Crystal; Case; Method; Remark; ΔG‡ component at 25 °C from the electronic energy in vacuum [kJ/mol]; Solvation part of ΔG_act (continuum model, T = 25 °C) [kJ/mol]; ZPE correction to the activation free energy at 25 °C [kJ/mol]; Thermal enthalpy contribution to the Gibbs free energy of activation at 25 °C [kJ/mol]; Entropy term (-TΔS) of the free energy barrier at 25 °C [kJ/mol]
Si-O bond-breaking step in PSG wet etching by aqueous HF2⁻ (cluster model Si(OH)3-OPO(OH)2); 3 additional explicit water molecules, 1 M etchant, associative mechanism; ωB97M-V/SMD//B3LYP-D4; this method missed its lab check; 41.9; -19.1; 1.0; -3.2; 5.0